RPBE//r²SCAN+rVV10 run on ZnF2 surface with (110) orientation, reaction Zn* + 2 F* + H(Me2amd)(g) → Zn vacancy + ZnF(Me2amd)(g) + HF(g) (Me2amd = N,N'-dimethylacetamidinate) at a top Zn atom (originally bonded to 5 F), 1.65 nm² surface cell (remark: r2SCAN+rVV10 missed its lab check on which materials etch) finished: energy of the overall reaction per atom removed = 1.86 eV
RPBE//rev-vdW-DF2 run on N2_ads → 2 N_ads on Rh(111) (NH precoverage = 4.0 nm⁻²), surface cell area 1.01 nm² (remark: not checked against measurements) finished: reaction energy E_rxn, non-interacting separate adsorbates = 0.18 eV
DFT-HSE06 run on zinc-blende aluminum arsenide, point defect Ni_Al (remark: this method missed its lab check on levels) finished: zero-phonon line for electron capture in charge state 0 = 1.55 eV, E_rel (e⁻ capture at q = 0) = 0.21 eV, average phonon energy for electron capture in charge state 0 = 31 meV, lower bound on the Huang–Rhys factor S for electron capture in charge state 0 = 6.8, classical energy barrier to non-radiative electron capture by the defect in charge state 0 = 2.13 eV, emission peak energy for radiative electron capture in charge state 0 = 1.34 eV
rev-vdW-DF2 run on Al(CH3) on Mo(321), surface cell area 1.11 nm² (remark: not checked against measurements) finished: average formation energy per adsorbed species at 0.9 per square nanometre, referred to solid aluminum and the gases CH4 and H2 = -1.16 eV, average formation energy per adsorbed species at 3.6 per square nanometre, referred to solid aluminum and the gases CH4 and H2 = -1.14 eV, average formation energy per adsorbed species at 4.5 per square nanometre, referred to solid aluminum and the gases CH4 and H2 = -1.10 eV, average formation energy per adsorbed species at 5.4 per square nanometre, referred to solid aluminum and the gases CH4 and H2 = -1.07 eV, average formation energy per adsorbed species at 8.1 per square nanometre, referred to solid aluminum and the gases CH4 and H2 = -0.97 eV, average formation energy per adsorbed species at 9.0 per square nanometre, referred to solid aluminum and the gases CH4 and H2 = -0.85 eV
DFT-HSE06 run on O vacancy near the interface of SiO2 on the polar faces of 4H-SiC, 5.2 Å into the amorphous SiO2 from interface 1, the Si face, (0001), of 4H-SiC against SiO2, total charge 0, reaction: Si-Si + HF → Si-F + H-Si (remark: one path at one site in one model; not checked against measurements) finished: energy of the initial state with respect to the neutral site plus free HF = -0.07 eV, transition-state energy relative to the isolated neutral site and gas-phase HF = 1.48 eV, energy of the final state with respect to the neutral site plus free HF = -2.35 eV
r²SCAN+rVV10//rev-vdW-DF2 run on surface-bound SiClF3 on IrSi (011) in the b < a < c axis setting, Si-terminated (remark: the same calculation in rev-vdW-DF2 missed its lab check on binding energies) finished: harmonic ΔG_ads at 200 °C, 10 Pa = 0.76 eV, harmonic ΔG_ads at 300 °C, 10 Pa = 0.99 eV, harmonic ΔG_ads at 400 °C, 10 Pa = 1.21 eV
HSE06 + Boltzmann transport with a constant relaxation time run on Sn4Rh6B (space group P6_3/mmc, no. 194), after r2SCAN structural relaxation (remark: the same calculation in r2SCAN missed its lab check on Hall coefficients for a constant mean free path; a component's sign depends on the scattering that is assumed; so anisotropic that a polycrystal's value can lie far from the mean) finished: ordinary RH (B ∥ a, B → 0, 295 K) = 10.0 ×10⁻¹⁰ m³/C, low-field ordinary Hall coeff. (295 K, B ∥ c, n-type negative) = -7.82 ×10⁻¹⁰ m³/C, ordinary RH at 295 K (low-field limit, directional average, negative if electron-like) = 4.08 ×10⁻¹⁰ m³/C
ωB97M-V//ωB97X-D3(BJ) run on gas-phase ion-pair formation e⁻ + BMe2(NEt2) → BMe2⁻ + NEt2⁺ (rearranged) + e⁻ (remark: not checked against measurements) finished: thermodynamic energy threshold E_thr at 0 K = 10.34 eV
PBEsol ΔSCF on r²SCAN+rVV10 geometries run on fluorinated MgO(111), with 13.1 bridging F per nm² (remark: its lab check passed, but had no case like this; its calibration, in a metal, may not carry over) finished: bulk-like Mg 2p3/2 binding energy at about 3 Å depth (vacuum-level reference, calibrated using one measured line) = 55.66 eV
DFT-r2SCAN run on monoclinic HfO2 (space group P21/c), Si on Hf's site next to interstitial O, in its lowest form at each charge (remark: not checked against measurements) finished: relaxation volume ΔV_rel of the +1 charge state, Fermi energy at the valence band edge = 0.1 Å^3, relaxation volume ΔV_rel of the +1 charge state, Fermi energy at the conduction band edge = 1.0 Å^3
CCSD(T)//ωB97X-D3(BJ) run on gaseous InH2Me, name: dihydrido(methyl)indium (remark: not checked against measurements) finished: vertical ionization energy = 9.82 eV, adiabatic ionization energy = 8.75 eV, VEA = 0.11 eV, adiabatic electron affinity = 0.43 eV, vertical detachment energy (VDE) of the anion = 1.05 eV
DFT-PBEsol run on scandium trialuminide (space group Pm-3m, no. 221), anti-site disordering, degree of long-range order η = 0.49, 1 for perfect order, 0 for a random alloy finished: mass density = 2.97 g cm⁻³, (V − V_perfect)/V_perfect at equal number of lattice sites (uncertainty ≥ 0.5 pp) = 4.0 %
DFT-HSE06 run on diamond cubic Si (space group Fd-3m), N on Si's site next to Pt on Si's site, charge 0, spin 1/2, about C1 symmetry, nucleus: Si with 4 Si at 2.35 to 2.38 Å, 3.81 Å from the atom with the most spin (remark: this charge is never the stable one; the isotropic part lacks core polarization) finished: ²⁹Si A-tensor principal component of least magnitude = -32.0 MHz, median-magnitude eigenvalue of A(²⁹Si) = -33.3 MHz, largest-magnitude principal value of the ²⁹Si hyperfine tensor = -45.2 MHz
ωB97M-V without VV10//ωB97X-D3(BJ) run on gaseous WF2Cl4, name: tetrachlorodifluorotungsten (remark: not checked against measurements) finished: electronic contribution to the mean static polarizability = 16.7 Å^3
PBEsol + Boltzmann transport run on Pmmn Cu3Al(100) with 16.3 O atoms per nm², deposited at random and annealed, mean of 2 samples, 92 Å² surface cell, with the a axis shorter than b (remark: the same calculation in r2SCAN missed its lab check on pure metals) finished: 1 − p, with p the Fuchs specularity parameter (0 for specular reflection) = 0.757, one surface's contribution to (ρ − ρ0)d in a thick film, averaged over all current directions = 12.21 μΩ cm nm, surface-scattering contribution to the resistivity–thickness product per surface, thick-film limit, current along [001] = 11.55 μΩ cm nm, surface-scattering contribution to the resistivity–thickness product per surface, thick-film limit, current along [010] = 12.87 μΩ cm nm
LAK on r²SCAN geometries run on β-Ga2O3 (C2/m) with Ta on 8.33% of the Ga sites (3.2×10²¹ cm⁻³), periodic array of neutral dopants, site beside 6 O, at the undoped r2SCAN lattice, no spin-orbit coupling (remark: the same calculation in HSE06 missed its lab check; dopant states pin the Fermi level, so the carrier count is an estimate) finished: calculated doping-induced band gap change between the host-like band edges = 0.192 eV
CCSD(T)//ωB97X-D3(BJ) run on the gas-phase dissociative ionization e⁻ + La(NH2)3 → La(NH2)2⁺ + NH2 + 2 e⁻ (remark: not checked against measurements) finished: thermodynamic energy threshold E_thr at 0 K = 8.88 eV
r²SCAN on r²SCAN+rVV10 geometries run on clean Ru(0001) surface, intact adsorbed MoO2Cl2, 0.99 nm⁻² coverage (remark: partly dissociated, with a bond stretched by over 18%; at best metastable, as a reacted form is lower) finished: work function Φ of the adsorbate/substrate system = 4.93 eV
DFT-r2SCAN run on C (space group Fd-3m), W migration by the interstitial mechanism, path: the lowest for long-range travel, charge 0 (remark: a rival form or path lies close; this method missed its lab check) finished: migration volume (positive if pressure raises the barrier) = 3.1 Å^3, minimum ∂Em/∂ε_biax over orientations, (001) plane, tensile strain positive = -286 meV/%, strain derivative of the migration barrier for biaxial strain in the (001) plane (tensile positive), maximum over orientations = 61 meV/%, smallest signed change in migration barrier per unit tensile strain over all orientations, uniaxial stress along [110] = -261 meV/%, (∂Em/∂ε)_max over orientations, uniaxial stress along [110], tension positive = 322 meV/%
r²SCAN+rVV10 run on antipolar orthorhombic (Pbca) ZrO2 with Gd on 6.25% of the cation sites, Sc on 6.25% of the cation sites and compensating vacancies on 3.12% of the O sites, stress-free, one quasi-random Zr28Gd2Sc2O62 cell finished: average QTAIM atomic charge of Gd = 2.21 e, average QTAIM atomic charge of Zr = 2.68 e, average QTAIM atomic charge of Sc = 2.12 e, average QTAIM atomic charge of O = -1.35 e
DFT-r2SCAN run on baddeleyite (zirconia), Mg_Zr–C_O complex, charge +4, at a 3-fold site of O, C1 symmetry, local vibrational mode: the highest of 3 (remark: its lab check passed, but had no case like this) finished: ν_harm = 1613 cm⁻¹, harmonic LVM frequency (defect carbon as ¹³C instead of ¹²C) = 1568 cm⁻¹
transition-state theory on optB88-vdW//r²SCAN+rVV10 run on bare Cu(111), reaction imidazole → N2C3H3* + H* (by N-H scission), 0.88 nm² cell, gas at 10 Pa (remark: r2SCAN+rVV10 missed its lab check on sticking probabilities; assumes that the H is carried off; with estimated vibrations) finished: log10 of the net rate per site in s⁻¹ at 150 °C, for this reaction in the absence of competing ones = -5.3, log10 of the net rate per site in s⁻¹ at 250 °C, for this reaction in the absence of competing ones = -4.2, log10 of the net rate per site in s⁻¹ at 350 °C, for this reaction in the absence of competing ones = -3.5, log10 of the net rate per site in s⁻¹ at 450 °C, for this reaction in the absence of competing ones = -2.9
RPBE-D3//r²SCAN+rVV10 run on SiH2I2 adsorbate on NH2/NH-terminated β-Si3N4(0001) (6.0 NH2 nm⁻², 6.0 NH nm⁻²), molecularly adsorbed at 0.67 per nm² (remark: not checked against measurements) finished: adsorption energy E_ads (negative = exothermic) = -0.65 eV
RPBE ΔSCF on r²SCAN+rVV10 geometries run on bare CoSi2(111), ending in a Si-Co-Si trilayer, surface Si atom (bonded to 3 Co and 2 Si, and to N of the adsorbate; 0.1 Å above the adsorbate-free surface's top heavy atom; one of 3 alike) beside intact adsorbed Zr(NMe2)4, coverage 0.91 per nm² (remark: its lab check passed, but had no case like this) finished: Si 2p3/2 core-level binding energy relative to EF (calibrated against one experimental peak) = 99.46 eV, Si 2p3/2 chemical shift referenced to the substrate's own Si 2p3/2 line = -0.03 eV